{"formula": "LiSO3F", "sg": "C2/m", "case": "Ni substituting for Li, 1 in 8", "xc": "DFT-PBEsol", "total spin moment per cell [Bohr magnetons]": 1, "largest local magnetic moment (spin contribution) [Bohr magnetons]": 0.951}
{"formula": "InTaO4", "sg": "C2/m", "case": "W substituting for Ta, 1 in 6", "xc": "r2SCAN+D3(BJ)", "total spin moment per cell [Bohr magnetons]": 1}
{"formula": "U2Cu2As3O", "sg": "P4/nmm", "case": "silicon on the arsenic site (site 3 of 3), 16.7% Si", "xc": "DFT-HSE06", "total spin moment per cell [Bohr magnetons]": 8.368, "largest local magnetic moment (spin contribution) [Bohr magnetons]": 1.917}
{"formula": "Ta2GeO6", "sg": "Cc", "case": "In substituting for Ge, 1 in 4", "xc": "DFT-r2SCAN", "total spin moment per cell [Bohr magnetons]": 1}
{"formula": "Ti6Ga2O (titanium gallium oxide)", "sg": "Fm-3m", "case": "neutral gallium vacancy defect, 36-atom cell", "xc": "DFT-r2SCAN", "remark": "doubtful: the moment doesn't fit the electron count, so bands are partly filled on this k-mesh", "total spin moment per cell [Bohr magnetons]": 3.554, "largest local magnetic moment (spin contribution) [Bohr magnetons]": 0.176}
{"formula": "alpha-V2O5", "sg": "Pmmn", "case": "Rh substituting for V, 1 in 8", "xc": "r2SCAN+D3(BJ)", "total spin moment per cell [Bohr magnetons]": 2, "largest local magnetic moment (spin contribution) [Bohr magnetons]": 0.869}
{"formula": "HfZr3S7Se", "sg": "P3m1", "case": "neutral sulfur vacancy defect (site 1 of 7), 36-atom cell", "xc": "PBE0-1/3", "remark": "doubtful", "total spin moment per cell [Bohr magnetons]": 0.500, "largest local magnetic moment (spin contribution) [Bohr magnetons]": 0.097}
{"formula": "CuInHf2O6 (copper indium hafnium oxide)", "sg": "R3", "case": "neutral indium-on-hafnium antisite defect (site 1 of 2), 40-atom cell", "xc": "rVV10", "remark": "doubtful", "total spin moment per cell [Bohr magnetons]": 1}
{"formula": "Mg5ZnO6", "sg": "P4/mmm", "case": "Au substituting for Zn, 1 in 4", "xc": "WC", "remark": "doubtful", "total spin moment per cell [Bohr magnetons]": 0.375, "largest local magnetic moment (spin contribution) [Bohr magnetons]": 0.165}
{"formula": "Ca4TiN4", "sg": "P-1", "case": "Ta substituting for Ti, 1 in 4", "xc": "optB88-vdW", "remark": "doubtful", "total spin moment per cell [Bohr magnetons]": 0.039, "largest local magnetic moment (spin contribution) [Bohr magnetons]": 0.006}
{"formula": "half-Heusler NbIrGe", "sg": "F-43m", "case": "neutral germanium-on-niobium antisite defect, 24-atom cell", "xc": "DFT-PBEsol", "remark": "doubtful: the moment doesn't fit the electron count, so bands are partly filled on this k-mesh", "total spin moment per cell [Bohr magnetons]": 0.729, "largest local magnetic moment (spin contribution) [Bohr magnetons]": 0.040}
{"formula": "Gd2Cl3", "sg": "C2/m", "case": "neutral Gd interstitial, 30-atom cell", "xc": "CAM-B3LYP", "total spin moment per cell [Bohr magnetons]": 94, "largest local magnetic moment (spin contribution) [Bohr magnetons]": 7.541}
{"formula": "NaScIn2Cl6", "sg": "R3", "case": "Cd substituting for In (site 2 of 2), 1 in 8", "xc": "r2SCAN+rVV10", "total spin moment per cell [Bohr magnetons]": 1, "largest local magnetic moment (spin contribution) [Bohr magnetons]": 0.489}
{"formula": "Ba2IrO4 (barium iridium oxide)", "sg": "I4/mmm", "case": "iron on the iridium site, 1 in 5", "xc": "DFT-PBEsol", "remark": "doubtful", "total spin moment per cell [Bohr magnetons]": 5.821}
{"formula": "cubic perovskite SrFeO3", "sg": "Pm-3m", "case": "Mg substituting for Sr, 1 in 7", "xc": "HSEsol", "total spin moment per cell [Bohr magnetons]": 28, "largest local magnetic moment (spin contribution) [Bohr magnetons]": 3.615}
{"formula": "MgCdZn4S6 (magnesium cadmium zinc sulfide)", "sg": "P3m1", "case": "neutral hydrogen at an interstitial site, 36-atom cell", "xc": "DFT-HSE06", "remark": "doubtful", "total spin moment per cell [Bohr magnetons]": 0.500, "largest local magnetic moment (spin contribution) [Bohr magnetons]": 0.115}
{"formula": "RbSiH3", "sg": "P21/m", "case": "neutral H vacancy (site 1 of 2), 30-atom cell", "xc": "DFT-r2SCAN", "total spin moment per cell [Bohr magnetons]": 1, "largest local magnetic moment (spin contribution) [Bohr magnetons]": 0.082}
{"formula": "pyrochlore Sc2Mn2O7", "case": "bismuth on the manganese site, 1 in 8", "xc": "PBEsol+U", "total spin moment per cell [Bohr magnetons]": 21.92, "largest local magnetic moment (spin contribution) [Bohr magnetons]": 2.999}
{"formula": "BaLa2O4 (barium lanthanum oxide)", "sg": "Cmcm", "case": "neutral lanthanum vacancy defect, 28-atom cell", "xc": "DFT-r2SCAN", "total spin moment per cell [Bohr magnetons]": 3, "largest local magnetic moment (spin contribution) [Bohr magnetons]": 0.556}
{"formula": "PbZnS2 (lead zinc sulfide)", "sg": "P3m1", "case": "neutral lead vacancy defect (4-fold site), 32-atom cell", "xc": "BEEF-vdW", "remark": "doubtful", "total spin moment per cell [Bohr magnetons]": 0.445, "largest local magnetic moment (spin contribution) [Bohr magnetons]": 0.097}
{"formula": "Cs2SrMnBr6 (cesium strontium manganese bromide)", "sg": "P-3m1", "case": "neutral manganese self-interstitial, 30-atom cell", "xc": "DFT-PBEsol", "total spin moment per cell [Bohr magnetons]": 18, "largest local magnetic moment (spin contribution) [Bohr magnetons]": 4.419}
{"formula": "Sr3Ga2As4 (strontium gallium arsenide)", "sg": "C2/c", "case": "neutral arsenic vacancy defect (site 2 of 2), 36-atom cell", "xc": "DFT-HSE06", "total spin moment per cell [Bohr magnetons]": 1, "largest local magnetic moment (spin contribution) [Bohr magnetons]": 0.127}
{"formula": "MnBi2Te4 (manganese bismuth telluride)", "sg": "P-1", "case": "neutral manganese vacancy defect (site 2 of 2), 28-atom cell", "xc": "DFT-r2SCAN", "remark": "not the ground state", "total spin moment per cell [Bohr magnetons]": 13, "largest local magnetic moment (spin contribution) [Bohr magnetons]": 4.481}
{"formula": "MnCr2Se4", "sg": "P-1", "case": "neutral Cr-on-Mn antisite, 28-atom cell", "xc": "DFT-r2SCAN", "total spin moment per cell [Bohr magnetons]": 1, "largest local magnetic moment (spin contribution) [Bohr magnetons]": 4.177}
{"formula": "H2MnOCl2", "sg": "Pnma", "case": "nitrogen on the oxygen site, 1 in 8", "xc": "DFT-PBEsol", "total spin moment per cell [Bohr magnetons]": 39, "largest local magnetic moment (spin contribution) [Bohr magnetons]": 4.223}
{"formula": "Sr2ZnO2I2", "sg": "C2/m", "case": "aluminum on the zinc site, 1 in 6", "xc": "r2SCAN+D3(BJ)-ATM", "total spin moment per cell [Bohr magnetons]": 1, "largest local magnetic moment (spin contribution) [Bohr magnetons]": 0.067}
{"formula": "NiCN2", "sg": "Cmcm", "case": "As substituting for N, 1 in 16", "xc": "vdW-DF2", "total spin moment per cell [Bohr magnetons]": 0.002, "largest local magnetic moment (spin contribution) [Bohr magnetons]": 1.209}
{"formula": "Ti3RuCu2 intermetallic", "sg": "P4/mmm", "case": "neutral titanium vacancy defect (next to 4 Cu and 4 Ru), 24-atom cell", "xc": "HSE12", "remark": "doubtful", "total spin moment per cell [Bohr magnetons]": 7.458}
{"formula": "In4N2PAs", "sg": "P-42m", "case": "silicon on the phosphorus site, 1 in 4", "xc": "DFT-HSE06", "remark": "doubtful", "total spin moment per cell [Bohr magnetons]": 0.250, "largest local magnetic moment (spin contribution) [Bohr magnetons]": 0.034}
{"formula": "wurtzite zinc(II) sulfide", "sg": "P6_3mc", "case": "chromium on the zinc site, 5.56% Cr", "xc": "DFT-r2SCAN", "total spin moment per cell [Bohr magnetons]": 4, "largest local magnetic moment (spin contribution) [Bohr magnetons]": 3.470}
{"formula": "MgFePd6 intermetallic", "sg": "P4/mmm", "case": "silver on the magnesium site, 1 in 4", "xc": "DFT-PBEsol", "remark": "doubtful", "total spin moment per cell [Bohr magnetons]": 16.43}
{"formula": "beryllium diphosphide", "sg": "C2/c", "case": "magnesium on the phosphorus site (site 2 of 5), 1 in 32", "xc": "mBEEF", "total spin moment per cell [Bohr magnetons]": 0.999, "largest local magnetic moment (spin contribution) [Bohr magnetons]": 0.070}